Nb<sub>7</sub>Mn (I4/mmm) was studied in HSEsol (remark: without LO-TO splitting), where its top zone-centre optical mode equals 258 cm^-1.
Within PBEsol, Sr<sub>2</sub>PtGe (R3m) (remark: without LO-TO splitting) is found to have a top zone-centre optical mode of 199 cm^-1.
UAuGa (P6<sub>3</sub>/mmc) was studied in PBEsol (remark: without LO-TO splitting), where its top zone-centre optical mode equals 169 cm^-1.
Within r2SCAN+D3(BJ), NbZrSe<sub>2</sub>Te<sub>2</sub> (C2/m) (remark: without LO-TO splitting) is found to have a top zone-centre optical mode of 259 cm^-1.
CeLi<sub>2</sub>Zn<sub>3</sub> (P6/mmm) was studied in MACE-MPA-0 (machine-learned potential) (remark: without LO-TO splitting), where its top zone-centre optical mode equals 408 cm^-1.
Within PBEsol, Cr<sub>6</sub>InSi (Pm-3) (remark: without LO-TO splitting) is found to have a top zone-centre optical mode of 382 cm^-1.
Within SevenNet-0 (machine-learned potential), Au<sub>2</sub>SiTe<sub>3</sub> (Cm) (remark: without LO-TO splitting) is found to have a top zone-centre optical mode of 314 cm^-1.
Within HSE06, Zr2FeIr2CoGa2 (P-4m2) (remark: without LO-TO splitting) is found to have a top zone-centre optical mode of 276 cm^-1.
Within PBEsol, Fe<sub>4</sub>Sb<sub>5</sub>O<sub>13</sub> (P-1) (remark: not the ground state; without LO-TO splitting) is found to have a top zone-centre optical mode of 691 cm^-1.
Within Stillinger-Weber (force field), Hg<sub>3</sub>ZnSe<sub>2</sub>Te<sub>2</sub> (R3m) (remark: without LO-TO splitting) is found to have a top zone-centre optical mode of 295 cm^-1.
Within PET-OMat-S (machine-learned potential), GdCu<sub>2</sub>Al<sub>3</sub> (P6/mmm) (remark: without LO-TO splitting) is found to have a top zone-centre optical mode of 429 cm^-1.
Si<sub>5</sub>Se<sub>6</sub> (C2/m) was studied in MACE-MPA-0 (machine-learned potential) (remark: without LO-TO splitting), where its top zone-centre optical mode equals 284 cm^-1.